First-principles data

Within r²SCAN, the (110) surface of Cu3Au-type Ni3In is found to have a surface energy of 1.66 J/m².